Calculated properties

- tetragonal C3 Hf1 Ta1 V1 [I4mm, No. 107], (1 0 0)-oriented surface, 4.7 Å thick layer: PBEsol surface energy per unit area 3.54 J/m^2
- tetragonal C5 Hf1 Ti4 [I4/m, No. 87], (1 0 0)-oriented surface, 10.3 Å thick layer: MACE-MPA-0 (machine-learned potential) surface energy per unit area 2.66 J/m^2